Computed values

At the r²SCAN+rVV10 level, the reaction HfCp2Cl2 → C10H9Cl2Hf* + H* (by C-H scission; HfCp2Cl2 = dichlorobis(cyclopentadienyl)hafnium) on clean Co(0001) surface (supercell area of 0.84 nm²) shows a transition-state Bader charge of the reacting Co atom of 0.11 e, a transition-state Bader charge of the reacting C atom of -0.36 e and a transition-state Bader charge of the reacting H atom of -0.10 e.